DFT results

- CuSbF2Br2 in P4mm: PBE+D3(BJ) atomic volume 19.7 Å^3/atom
- CaIn2AsP in P63mc: GGA-PBE atomic volume 26.3 Å^3/atom